Q: What does LDA give for wurtzite GaN with Yb on 25% of the cation sites (stress-free, one quasi-random Ga36Yb12N48 cell, lowest unconstrained path found for polarization reversal in 48 formula units) (remark: not checked against measurements)?
A: The switching barrier E_b is 85.0 meV per formula unit.

Q: What does RPBE on rescaled r2SCAN geometries give for B trapped at a vacancy of N in TiN (space group Fm-3m) (remark: not checked against measurements)?
A: The common logarithm of the vacancy content per matrix atom that puts half of the B in B–vacancy complexes at 100 °C is -65.1, the common logarithm of the vacancy content per matrix atom that puts half of the B in B–vacancy complexes at 400 °C is -35.8 and the common logarithm of the vacancy content per matrix atom that puts half of the B in B–vacancy complexes at 800 °C is -22.2.